DFT results

According to DFT-LDA, Cd3Ga2O5Cl2 [I4/mmm] has a formation energy of -1.51 eV atom⁻¹.
According to GGA-PBE, Hf2SrCaO6 [P4/mmm] (remark: doubtful: it includes the strain energy of another functional's geometry) has a formation energy of -3.37 eV atom⁻¹.
According to PBE+D3(BJ), Al2GaInO6 [Cm] (remark: doubtful: it includes the strain energy of another functional's geometry) has a formation energy of -2.34 eV atom⁻¹.
At the GGA-PBE level, CoRuAl2 [Fm-3m] shows a formation energy of -0.63 eV atom⁻¹.
According to SCAN, SiGeO4 [P1] (P1 order with 50% unlike pairs) (remark: doubtful: it includes the strain energy of another functional's geometry) has a formation energy of -2.39 eV atom⁻¹.
At the GGA-PBE level, BaFe2Al9 [P6/mmm] shows a formation energy of -0.32 eV atom⁻¹.
According to DFT-LDA, GaAlSb2 [P3m1] has a formation energy of -0.14 eV atom⁻¹.
According to MACE-MPA-0 (machine-learned potential), CuMo3WTa [R3m] has a formation energy of 0.21 eV atom⁻¹.